Simulation summary

bare Rh(111) slab, surface Rh atom (bonded to 9 Rh, and to Ti of the adsorbate; level with the adsorbate-free surface's top heavy atom; one of 2 alike) beside the adsorbed product of the step TiCl3* → TiCl2* + Cl* (earlier: TiCl4 dissociates at its bond to Cl), coverage = 1.01/nm2 by RPBE ΔSCF on r2SCAN+rVV10 geometries (remark: its lab check passed, but had no case like this; the product may have lower forms) => Rh 3d5/2 BE (vs. E_F, one-point calibration to experiment) 307.02 eV, XPS chemical shift of Rh 3d5/2 from the substrate component -0.20 eV